amorphous InGaZnO4 with a low mass density of 5.53 g cm⁻³, Ga atom (bonded to 4 O; 3.87 Å from the defect) at an O vacancy (charge +2; the missing O was bonded to 3 Ga and 1 Zn; nearest metals Ga at 2.1 Å, Zn at 2.3 Å, Ga at 2.4 Å, Ga at 2.4 Å and Ga at 3.1 Å) by r2SCAN (remark: such values missed their lab check; a learned potential made the glass) -> NQCC C_Q for Ga-71 21.3 MHz, electric field gradient asymmetry parameter 0.16